Calculated properties

BaLa2O4 (Cmcm), uniaxially strained by -0.75% along [100] by vdW-DF-C09 → conduction-band effective mass 0.72 m_0
alpha-zinc pyrovanadate (C2/c) by DFT (PBEsol) (remark: doubtful) → conduction-band effective mass 2.53 m_0
ordered Pb2CdO2Br0.5Cl1.5 (P1), +1.5% (010) biaxial strain, out-of-plane dimension fixed by r2SCAN+rVV10+SOC → conduction-band effective mass 0.52 m_0
Ne (Fm-3m) by r2SCAN+D4 → conduction-band effective mass 0.76 m_0; vs observed: Ne (solid, Fm-3m): electron mass = 0.5 m_e (from Wannier series of methyl iodide impurity, impurity absorption spectra)
C3HClTe3 (P21/c) by HSE06+D3(BJ) → conduction-band effective mass 1.02 m_0
ordered Cd0.75Hg0.25Se (Pmm2) by HSEsol → conduction-band effective mass 0.07 m_0
Ba2CdS3 (P-3m1) by GLLB-SC → conduction-band effective mass 0.36 m_0
C6H12N2O8 (P-1), 6 GPa by r2SCAN+D3(BJ)-ATM (remark: doubtful) → conduction-band effective mass 2.77 m_0